Computed values

InGaZnO4 in a low-density amorphous state at 5.24 g/cm³, In atom (bonded to 6 O; 3.08 Å from the defect) at interstitial H (charge +1; as a hydroxyl; nearest metals Ga at 2.4 Å, Zn at 2.4 Å, In at 3.1 Å, Ga at 3.3 Å and Ga at 3.3 Å) | LAK on r²SCAN geometries (remark: such values missed their lab check, which had only other elements; a learned potential made the glass) | ¹¹⁵In quadrupolar coupling constant C_Q: -198 MHz